With DFT-r2SCAN, we obtain for Al4Y4O11 (P1, No. 1) a B/G of 1.64, a vl of 8.03 km/s, a vt of 4.66 km/s, an average acoustic velocity of 5.17 km/s, a Debye characteristic temperature of 699 K and a lower limit of lattice thermal conductivity of 2.0 W/m·K.
With r²SCAN+rVV10, we obtain for Cs4US5 (I4) a VB1–VB2 splitting of 0.48 eV.
Calculations on NbVC2 (R-3m) with DFT-r2SCAN yield a niobium 4d occupation number per atom of 3.9, a vanadium 3d occupation number per atom of 3.7, a normalized first moment of the occupied V 3d projected density of states about EF of -3.44 eV, a carbon 2p occupation number per atom of 3.3 and a normalized first moment of the occupied C 2p projected density of states about EF of -4.44 eV.
Calculations on CuPdLa2 (Amm2, No. 38) with DFT-r2SCAN (remark: metallic, and in good metals electrons carry most of the heat) yield an electronic thermal conductivity LσT at 300 K (Wiedemann–Franz) of 12 W/m·K, a B/G of 4.94, a vl of 3.18 km/s, a vt of 1.27 km/s, an average acoustic velocity of 1.44 km/s, a Debye characteristic temperature of 146 K and a lower limit of lattice thermal conductivity of 0.37 W/m·K.
With DFT-r2SCAN, we obtain for InZn4Pt3Sr2 (P-4m2, No. 115) an orbital-resolved DOS at EF for Sr 4d (eV⁻¹ per Sr atom) of 0.37, an orbital-resolved DOS at EF for Pt 5d (eV⁻¹ per Pt atom) of 0.23, an orbital-resolved DOS at EF for Zn 3d (eV⁻¹ per Zn atom) of 0.010, an orbital-resolved DOS at EF for In 5s (eV⁻¹ per In atom) of 0.089 and an orbital-resolved DOS at EF for In 5p (eV⁻¹ per In atom) of 0.72.
With DFT-r2SCAN, we obtain for SrLiP (P6_3/mmc, No. 194) a shear elastic modulus of 39.8 GPa, an elastic modulus of 93.4 GPa, a transverse contraction ratio of 0.17, a calculated density of 3.13 g cm⁻³, a bulk modulus −V(∂P/∂V) of 47.2 GPa and a universal anisotropy of 0.13.
With DFT-HSE06, we obtain for AgTeO2F (P21/m) a theoretical electronic band gap of 3.07 eV.
With DFT-r2SCAN, we obtain for Sr2BaF8 (Cm, No. 8) a magnitude of CQ(Sr) of 35.4 MHz and a Sr NQR frequency ν_NQR (highest line) of 5.84 MHz.
With r²SCAN+rVV10, we obtain for PtGeS3 (C2/m, No. 12) a VB1–VB2 splitting of 0.31 eV.
With r²SCAN+U shifted to the HSE06 gap, we obtain for UTlCl4 (C2/c, No. 15) a RI (long-wavelength limit) of 2.68, an optical dielectric constant of 7.21, an optical birefringence (λ → ∞) of 1.846, a birefringence value (Δn) at λ = 589 nm of 0.995, a direct absorption edge (α = 1 μm⁻¹) of 0.84 eV and a theoretical blueshift of the absorption onset from the bandgap of 0.01 eV.
Calculations on Au2ThSi2 (I4/mmm, No. 139) with DFT-r2SCAN yield a C11 of 197 GPa, a C12 of 75.8 GPa, a C13 of 124 GPa, a C33 of 211 GPa, a C44 of 72.5 GPa and a C66 of 35.0 GPa.
With DFT-r2SCAN, we obtain for Y6C2Te3Se (C2/m, No. 12) a wavelength at the reflectance minimum of 430 nm and a reflectance at the dip of 28 %.
With DFT-r2SCAN, we obtain for Y6Ge3AsS2 (C2/m) an unscreened Drude plasma frequency ħω_p of 2.60 eV, a minimum principal-axis bare plasma energy ħω_p,min of 1.95 eV, a lowest plasmon frequency of 15.96 eV, a solar absorptance αs (opaque) of 59 %, a luminous transmittance of a 10 nm thick film of 47 % and a width of the hyperbolic region of 0.00 eV.
With r²SCAN+U, we obtain for V4OF11 (P1, No. 1) an electron effective mass in a direction tilted 2 degrees from the a axis of 3.4 m_0 and an effective mass of electrons (4° from the normal to the a–c plane) of 32 m_0.
With r²SCAN+rVV10, we obtain for Bi2AuSr4 (R-3m, No. 166) a minimum Sr–Au interatomic distance of 3.34 Å and a minimum Sr–Bi interatomic distance of 3.36 Å.
With r²SCAN+rVV10, we obtain for MoZnTeO6 (P2_12_12, No. 18) a B/G of 2.08, a vl of 4.59 km/s, a vt of 2.48 km/s, an average acoustic velocity of 2.77 km/s, a Debye characteristic temperature of 352 K and a lower limit of lattice thermal conductivity of 0.97 W/m·K.
Calculations on UIrS4 (P2/m) with r²SCAN+rVV10 yield a net spin moment of 0.00 μB per atom.
Calculations on FeDyO3 orthoferrite with r²SCAN+U shifted to the HSE06 gap yield a na(589 nm) of 2.28, a refractive index nb at 589 nm of 2.23 and a nc(589 nm) of 2.26.
Calculations on Cd3(C4O4)2(OH)2 (C2/m, No. 12) with r²SCAN+rVV10 yield a bulk elastic modulus of 54 GPa.
With DFT-HSE06, we obtain for EuRb2Cl4 (I4/mmm, No. 139) a theoretical direct gap Eg^dir of 2.69 eV.
Calculations on BiCu3Co4O12 (Im-3) with r²SCAN+U yield a magnitude of CQ(Co) of 12.3 MHz, a Co NQR frequency ν_NQR (highest line) of 2.44 MHz, a Vzz(O) of -12.8 ×10²¹ V/m², an EFG asymmetry (O) of 0.12, a magnitude of CQ(O) of 7.91 MHz and an O NQR frequency ν_NQR (highest line) of 2.36 MHz.
Calculations on NiAsTe (P21/c) with DFT-r2SCAN yield a real part of the dielectric constant at a wavelength of 633 nm of 4.7 and an imaginary part of the dielectric function at 633 nm of 26.
Calculations on B4O5F2 (C2/m) with r²SCAN+rVV10 yield a theoretical electronic band gap of 6.02 eV.
With r²SCAN+U+rVV10, we obtain for FrFe2Br8 (C2/m) a theoretical electronic band gap of 0.00 eV.
Calculations on SnY6Se2S3 (C2/m, No. 12) with DFT-r2SCAN yield a worst-axis ρ0λ of 40.8 ×10⁻¹⁶ Ω m².
Calculations on InMg3Sr4 (P4/mmm, No. 123) with DFT-r2SCAN yield a real part of the dielectric constant at a wavelength of 633 nm of -5.2 and an imaginary part of the dielectric function at 633 nm of 13.
With r²SCAN+U, we obtain for MnBe2SrF8 (C2/m, No. 12) a volume per atom of 13.1 Å³/atom.
With r²SCAN+rVV10, we obtain for ScAgNa2Cl6 (R3, No. 146) a ΔHf of -1.99 eV per atom.
With DFT-r2SCAN, we obtain for RuFe4Hf5 (P4/mmm, No. 123) a d ln μ/d ln V of the magnetic moment μ of 4.17 and a bulk modulus −V(∂P/∂V) of 165 GPa.
Calculations on SnTiCu2 (Pmmn, No. 59) with DFT-r2SCAN yield a worst-axis ρ0λ of 22.5 ×10⁻¹⁶ Ω m².
With DFT-r2SCAN, we obtain for Zn4Rh3 (R-3, No. 148) a rhodium 4d occupation number per atom of 8.8, a normalized first moment of the occupied Rh 4d projected density of states about EF of -2.02 eV, a zinc 3d occupation number per atom of 10 and a normalized first moment of the occupied Zn 3d projected density of states about EF of -6.96 eV.
With r²SCAN+U+rVV10, we obtain for CoP2F12 (P-1, No. 2) a Vzz(Co) of 8.66 ×10²¹ V/m², an EFG asymmetry (Co) of 0.25, a magnitude of CQ(Co) of 87.9 MHz, a Co NQR frequency ν_NQR (highest line) of 18.7 MHz, a Vzz(P) of 1.33 ×10²¹ V/m² and an EFG asymmetry (P) of 0.18.